olivine-type Mn2SiS4 was studied in r2SCAN and HSE06, where its εs equals 11.9. Within r2SCAN and r2SCAN+rVV10, PNF2 [Cmc2_1, #36] is found to have an εs of 3.5. Within r2SCAN+U and HSE06, NaLiNi(PO4)F [P21/c] is found to have an εs of 7.0. Experimentally, SrSe (Fm-3m) has a static permittivity of 8.5. Within r2SCAN and r2SCAN+rVV10, rock salt SrSe is found to have an εs of 10.2. SrCaZnN2 [I4mm] was studied in r²SCAN, where its εs equals 18.2.